compound, space group, system, theory, remark, energy of substitution [eV]
Cu₂MgS₄Si, Pmn2₁, "substitutional gallium on the magnesium site, on 1 of 4 sublattice sites", OFR2, doubtful: it includes the strain energy of another functional's geometry, 2.7
C₂Ga₂MnV₃, P3m1, "substitutional chromium on the manganese site, on 1 of 4 sublattice sites", r2SCAN+rVV10, doubtful: it includes the strain energy of another functional's geometry, 0.2
GaNbZr, I4/mmm, "substitutional cadmium on the gallium site, on 1 of 10 sublattice sites", r²SCAN, -, 2.0
Ca₆GaZn₅, C2/m, "substitutional cadmium on the zinc site (site 2 of 3), on 1 of 15 sublattice sites", WC, doubtful: it includes the strain energy of another functional's geometry, -0.4